Crystal & Case & Method & Mean bond length from Hf to the ligand's sulfuryl O [Å] & Mean hafnium–oxygen distance for coordinated OH⁻ [Å] & Average Hf–Ow bond distance [Å] & Number of H-bonds donated to outer-shell waters & no. of H-bonds accepted from outer H₂O \\
\hline
aqueous [Hf(H2NSO3)(OH)3(H2O)2] & octahedral, singlet, ligand bound by 1 sulfuryl O; ligand, in any protonation state: sulfamate & B3LYP-D4/C-PCM with 12 explicit outer waters & 2.197 & 2.017 & 2.276 & 5 & 6 \\